Computed values

* Ta3MoZn8 (P3m1), neutral Zn vacancy (site 2 of 4), 36-atom cell: BEEF-vdW near-Fermi-level density of states (DOS, window half-width ≈ 0.4 eV) 0.507 states/eV per atom